H-Si(110) surface with each top Si atom singly terminated, etch step Cl2(g) → Cl (held as an anion, near the surface but with no covalent bond to it) + Cl (on the site's neighbour Si), with the surface's Si-Si parted, and Si-H formed (the first reaction of Cl2 near the Si-Si chain bond of (*Si)(*SiH)2SiH), 1.25 nm² supercell
functional: RPBE//r2SCAN+rVV10
remark: not checked against measurements
ΔE_ads prior to reaction (< 0 when bound): 0.04 eV